Calculated properties

orthorhombic MgNiFeSnSe4 in Pma2 by r2SCAN+rVV10 (remark: the magnetic order is undecided) → largest atomic magnetic moment 3.11 μB, μ_0M 0.03 T, absolute spin polarisation at the Fermi level 62 %, energetic preference for ferromagnetism over the lowest-lying alternative ordering -44 meV per magnetic atom
orthorhombic BaHf5Sn3 in Pbcm by r2SCAN (remark: the magnetic order is undecided) → largest atomic magnetic moment 0.08 μB, μ_0M 0.01 T, absolute spin polarisation at the Fermi level 11 %